First-principles data

At the ωB97X-D3(BJ) level, the pre-reactive complex of the abstraction RuCl4 + CH3 → RuCl3 + CH3Cl in the gas phase (doublet state) shows a Ru-Cl distance (bond that the reaction breaks) of 2.27 Å, a Ru-Cl Mayer bond order (bond that the reaction breaks) of 1.03, a C-Cl distance (bond that the reaction forms) of 2.95 Å and a C-Cl Mayer bond order (bond that the reaction forms) of 0.00.

According to HSE, the Y_Al–Hf_Al complex in aluminum nitride (lowest-energy structure taken separately for each charge) (remark: not checked against measurements) has a change in formation energy at a hydrostatic volume change of -1.5% (charge -1, Fermi level at the valence band top) of 454 meV, a change in formation energy at a hydrostatic volume change of +1.5% (charge -1, Fermi level at the valence band top) of -445 meV, a change in formation energy at -2% biaxial strain in the (001) plane (charge -1, Fermi level at the valence band top) of 1312 meV, a change in formation energy at +2% biaxial strain in the (001) plane (charge -1, Fermi level at the valence band top) of -1351 meV, a change in formation energy at -1% strain under uniaxial stress along [100] in the most favourable orientation (charge -1, Fermi level at the valence band top) of 236 meV and a change in formation energy at +1% strain under uniaxial stress along [100] in the most favourable orientation (charge -1, Fermi level at the valence band top) of -253 meV.

At the harmonic transition-state theory on RPBE//rev-vdW-DF2 level, the reaction Si2H6* → SiH3SiH2* + H* on Si-terminated Mo3Si(110) precovered with 17.0 O per nm² (1.35 nm² cell) (remark: the layer has a lower arrangement that the search missed; the barrier may be too high, as the path starts above the reactants' lowest state; the surface itself rearranges; counts from the reactant's rearranged layer; the top may be too high, as its layer is in a higher form than the reactant's; the search may have missed a lower arrangement of the layer; may include a further rebuilding of the surface) shows a log10 of the reaction probability per collision from the gas (300 °C, if the layer doesn't block it) of -45.6.

At the HSE level, an As dangling bond (backed by one As, one Ga and one In) with added S near the interface of Al2O3 on As-terminated In0.5Ga0.5As(001) (0.9 Å into the In0.5Ga0.5As from its upper (001) interface with Al2O3, arsenic-terminated (interface 1)) (remark: one site in one model; the passivant also bonds to other atoms; this method missed its lab check) shows an isotropic As-75 hyperfine coupling of the atom with the most spin (charge state 0) of -54.7 MHz.

According to r²SCAN, vacancy-mediated migration of Pt in Ru2Al3 in I4/mmm, tetragonal (substituting for Ru, as a complex with a vacant Ru site) (remark: not checked against measurements; an upper bound; activation energies built on it missed their lab check) has a migration barrier (within the (001) plane) of 3.42 eV, a upper bound on the migration barrier (in all three dimensions) of 6.95 eV and a top of the highest hop in which the guest moves (above the lowest guest-vacancy pair) of 3.12 eV.

According to r²SCAN with semicore states, a Zn atom (bonded to 4 O at 1.94 to 2.02 Å) in amorphous ternary oxide containing indium and zinc in a mole ratio of 1 to 2 (undefected host, quenched structure no. 3) (remark: such values missed their lab check; a learned potential made the glass) has a quadrupole coupling C_Q of ⁶⁷Zn of 16.9 MHz.

According to r²SCAN, substitutional Ge on the Ga site at the Ga-core 30° Shockley partial in gallium arsenide in F-43m, cubic (Burgers vector 1/6⟨112⟩, line along ⟨110⟩, glide plane (111), core structure: glide set, with its core atoms paired along the line, one defect per 16.0 Å of line) has a distance from Ge to its nearest atom (at the core, charge +1) of 2.42 Å, a Löwdin charge of Ge (at the core, charge +1) of 0.15 e, a distance of its best site from the core's centre (charge +1) of 0.8 Å and an excess Voronoi volume of its best site in the clean core (charge +1) of -1.0 %.

According to r²SCAN, an O atom (bonded to 3 Ga; 2.84 Å from the defect) at interstitial H (charge -1; as a hydroxyl; nearest metals Ga at 2.4 Å, Ga at 2.6 Å, Ga at 2.6 Å, Ga at 2.7 Å and Ga at 2.8 Å) in amorphous Ga2O3 (a-Ga2O3) (remark: such values missed their lab check; a learned potential made the glass; metals trap two of the electrons; includes a lasting rearrangement of the glass) has a quadrupole coupling C_Q of ¹⁷O of 5.90 MHz and a field-gradient asymmetry η of 0.64.

At the DD-RSH-CAM level, As_i in t-tellurium (remark: a lower state may be missing; a charge may not be stable; a further charge may be stable; this method missed its lab check) shows a highest stable charge of 3 e.

According to r²SCAN, Cu_C in 3C-silicon carbide (net charge: +2, unpaired electrons: 1) (remark: rough, as its electronic state depends on the k-points) has a displacement of Cu from the lattice site of 0.18 Å.

According to r²SCAN, an O atom (bonded to 2 Ga and 1 Zn; 3.83 Å from the defect) at interstitial H (charge +1; as a hydroxyl; nearest metals Ga at 2.4 Å, Zn at 2.5 Å, Ga at 2.5 Å, Ga at 2.6 Å and Zn at 3.3 Å) in amorphous ternary oxide containing gallium and zinc in a mole ratio of 2 to 1 (remark: not checked against measurements; a learned potential made the glass; without the cell's charged background, about 0.2 eV higher per unit of positive charge; with the core hole its sign may differ) has an initial-state O 1s binding-energy shift (relative to its element's mean in the defect-free film) of -0.06 eV and an initial-state O 1s binding-energy shift (relative to the same atom without the defect) of 0.23 eV.

At the PBE0-D3(BJ)/SMD//B3LYP-D4 level, the oxidation of the Ge–Si bond in the SiGe cluster model GeH(SiH3)F-SiH3 by HO2⁻ in water (extra explicit H2O: 3, etchant: 1 mol/L, reaction type: multistep oxidation) (remark: this method missed its lab check; ωB97M-V's barriers for Ge and SiGe are far above those from measured etch rates) shows a Gibbs energy barrier at 25 °C (largest rise from the reactants or any minimum reached first, even off the path) of 30.9 kJ/mol and a log10 of the Eyring rate per bond in s⁻¹ (25 °C, 1 mol/L of etchant) of 7.4.

According to DD-r²SCAN, the Y_Zr–Mg_Hf complex in ordered Hf0.5Zr0.5O2 in Pc, monoclinic (chemically ordered alloy, most stable configuration at every charge state) (remark: not checked against measurements) has a relaxation volume (charge -1, Fermi level at the valence band top) of 7.0 Å³, a relaxation volume (charge -1, Fermi level at the conduction band bottom) of 4.9 Å³, a slope of the formation energy with tensile biaxial strain in the (001) plane (charge -1, Fermi level at the valence band top) of -129 meV/% and a slope of the formation energy with tensile strain under uniaxial stress along [100] (charge -1, Fermi level at the valence band top) of 15 meV/%.

At the HSE06 on r²SCAN geometries level, an O atom (bonded to 3 In and 1 Ga; 2.79 Å from the defect) at an O vacancy holding one H (charge +1; as H on metal; the missing O was bonded to 2 In and 1 Ga; nearest metals In at 1.9 Å, In at 2.1 Å, Ga at 2.7 Å, Ga at 3.1 Å and Ga at 3.4 Å) in amorphous In-Ga-Zn oxide (In:Ga:Zn = 3:2:1) (remark: such values missed their lab check; a learned potential made the glass) shows a quadrupole coupling C_Q of ¹⁷O of -1.54 MHz.

At the r²SCAN level, an H atom (neighbours Ga at 1.56 Å (which has 3 O); nearest O at 2.37 and 2.48 Å) at an O vacancy holding two H (charge 0; as two H on metals; the missing O was bonded to 2 Ga and 1 Zn; nearest metals Ga at 1.8 Å, Ga at 2.4 Å, Zn at 2.6 Å, Ga at 3.0 Å and Ga at 3.6 Å) in a-InGaZnO (In:Ga:Zn = 1:4:1) (remark: such values missed their lab check, which had only other elements; a learned potential made the glass; includes a lasting rearrangement of the glass) shows a quadrupole coupling C_Q of ²H of 0.074 MHz and a field-gradient asymmetry η of 0.15.

According to RPBE, diffusion of the Mo vacancy along the coincidence interface of tetragonal MoSi2(110) with Ti-terminated TiN(111) (4:9 coincidence cell, rotation angle 0.1°, TiN strained by 0.9% and 0.6%) (remark: the same calculation in r2SCAN missed its lab check; an idealized interface) has a segregation energy from the same defect in bulk MoSi2 (negative if bound) of -1.77 eV.